Simulation summary

compound; case; theory; mass-weighted displacement ΔQ between the charge states (+3/+2) [amu^½ Å]; largest displacement of an atom between the charge states (+3/+2) [Å]
wurtzite GaN; Fe replacing Ga neighboring a missing N atom (FeGa–VN), total magnetic moment 5 μB for q = +3 and 4 μB for q = +2, metastable configuration at q = +2; HSE06 hybrid DFT; 4.79; 0.55